Simulation summary

With r²SCAN shifted to the HSE06 gap, we obtain for CsPuSbO₆ (Imma) a calculated blueshift of the absorption onset from the bandgap of 0.33 eV, a direct-transition absorption onset at α = 10 × 10⁴ cm⁻¹ of 3.32 eV, a 589 nm absorption coefficient due to k-conserving transitions of 0.00 per μm and an ideal solar cell efficiency η (thickness L = 0.5 μm, direct absorption) of 5.1 %. With r2SCAN meta-GGA, we obtain for LaMg₄Co (Pmma) a stiffness matrix element C11 of 50.7 GPa, a stiffness matrix element C12 of 35.5 GPa, a stiffness matrix element C13 of 32.2 GPa, a stiffness matrix element C22 of 68.0 GPa, a stiffness matrix element C23 of 28.2 GPa and a stiffness matrix element C33 of 81.5 GPa. With r2SCAN meta-GGA, we obtain for La₂IrCu₂ (C2/m) an electronic DOS at the Fermi energy of 0.68 per eV per atom. With r2SCAN meta-GGA, we obtain for BaHoIO₆ (P312) an electron effective mass m* of 0.62 mₑ. With r2SCAN meta-GGA, we obtain for WNiPt3 (C2/c) a small-sphere absorption in water over the 400–700 nm range of 7.7 μm²/μm³ and a small-sphere absorption in water over the 700–1350 nm range of 3.0 μm²/μm³. With r2SCAN meta-GGA, we obtain for TbPt2In (P63/mmc) a real part of the dielectric function at 633 nm of -4.0 and an ε″(633 nm) of 13. Calculations on LaCoCu (P2₁/c) with r2SCAN meta-GGA yield a magnetic moment per atom of 0.00 μ_B/atom. With r2SCAN meta-GGA, we obtain for ScAg₂ (Cmcm) a mean Bader charge on scandium atoms of 1.58 e and a mean Bader charge on silver atoms of -0.79 e. Calculations on SnSb₂Se₅ (P1) with r²SCAN+rVV10 shifted to the HSE06 gap yield a refractive index at 589 nm for light polarized at 37° to b of 2.85, a RI at 589 nm (vibration direction 40° from a) of 3.11 and a 589 nm refractive index for polarization 5° off the c-axis of 3.29. With r2SCAN meta-GGA, we obtain for SrN2 (P42/mnm) an electron effective mass m* of 1.10 mₑ. With r2SCAN meta-GGA, we obtain for ordered Hf₂In₀.₅Ga₀.₅P (P6̄m2) a plasma energy of 3.04 eV, a root mean square (RMS) electron velocity on the Fermi surface of 4.61 ×10⁵ m/s, a ρ_0λ product of 26.2 ×10⁻¹⁶ Ω m², a lowest free-carrier plasma energy of 2.55 eV, a maximum plasma frequency of 3.25 eV and a product of resistivity and electron mean free path along the most favourable axis of 23.3 ×10⁻¹⁶ Ω m². With r2SCAN meta-GGA, we obtain for YHg₂ (P6/mmm) a magnetic moment per atom of 0.08 μ_B/atom. Calculations on ordered ZnSnSb₀.₅P₁.₅ (C2) with r²SCAN+rVV10 yield an electron effective mass m* of 0.10 mₑ. Calculations on Sc₅MnRh₆ (Immm) with r2SCAN meta-GGA yield a magnetic moment per atom of 0.38 μ_B/atom. With r2SCAN meta-GGA, we obtain for ScMg₂Rh₄In (P4/mmm) (remark: metallic, and in good metals electrons carry most of the heat) a B/G of 2.04, a longitudinal sound velocity of 5.43 km s⁻¹, a transverse speed of sound of 2.96 km s⁻¹, a Debye-averaged speed of sound of 3.30 km s⁻¹, a Debye temperature (Θ_D) of 393 K and a minimum lattice thermal conductivity κ_min of 1.0 W m-1 K-1. With r2SCAN meta-GGA, we obtain for FrSr₂Ta₃O₁₀ (P4/mmm) a mean Bader charge on francium atoms of 0.91 e, a mean Bader charge on strontium atoms of 1.64 e, a mean Bader charge on tantalum atoms of 2.97 e and a mean Bader charge on oxygen atoms of -1.31 e. Calculations on NpFe₂Si₂ (I4/mmm) with r2SCAN meta-GGA yield an avg. Bader vol. (Np) of 19.9 Å3, an avg. Bader vol. (Fe) of 13.0 Å3 and an avg. Bader vol. (Si) of 16.3 Å3. With r²SCAN shifted to the HSE06 gap, we obtain for SrSeO4 (Cmcm) a direct-transition absorption onset at α = 1 × 10⁴ cm⁻¹ of 6.81 eV, a calculated blueshift of the absorption onset from the bandgap of 0.84 eV, a direct-transition absorption onset at α = 10 × 10⁴ cm⁻¹ of 7.15 eV, a 589 nm absorption coefficient due to k-conserving transitions of 0.00 per μm and an ideal solar cell efficiency η (thickness L = 0.5 μm, direct absorption) of 0.0 %. With HSE06 hybrid DFT, we obtain for NaSn₂VBr₈ (P2/m) a calculated direct band gap of 1.66 eV and a calculated band gap with SOC of 1.64 eV. With r²SCAN+rVV10, we obtain for C11H15Cl2NO6 (P-1) a first-neighbor distance r(H–O) of 0.98 Å, a first-neighbor distance r(H–N) of 1.03 Å, a first-neighbor distance r(C–H) of 1.09 Å, a first-neighbor distance r(C–O) of 1.23 Å, a nearest-neighbour C–C distance of 1.37 Å and a first-neighbor distance r(C–Cl) of 1.73 Å. Calculations on CoAuSe2 (P63/mmc) with r2SCAN meta-GGA yield a plasma energy of 0.44 eV, a root mean square (RMS) electron velocity on the Fermi surface of 1.72 ×10⁵ m/s, a ρ_0λ product of 470 ×10⁻¹⁶ Ω m², a lowest free-carrier plasma energy of 0.39 eV, a maximum plasma frequency of 0.52 eV and a product of resistivity and electron mean free path along the most favourable axis of 345 ×10⁻¹⁶ Ω m². Calculations on SrPt4In (F-43m) with r2SCAN meta-GGA yield a nearest-neighbour Pt–Pt distance of 2.70 Å, a first-neighbor distance r(Pt–In) of 3.18 Å and a first-neighbor distance r(Sr–Pt) of 3.19 Å. With r2SCAN meta-GGA, we obtain for LiBaScF₆ (P3̄1c) an electron density-of-states effective mass of 42 mₑ, an effective density of states at the conduction band edge at 300 K of 6.7e+21 per cm³, an energy separation to the next conduction band of 0.00 eV, an effective mass of a hole (m*_h) of 8.1 mₑ, a density-of-states mass m_d* for holes of 15 mₑ and an effective density of states in the valence band at 300 K of 1.5e+21 per cm³. With r2SCAN meta-GGA, we obtain for InPuOS₂ (P4/nmm) an atomic volume of 19.4 A^3/atom.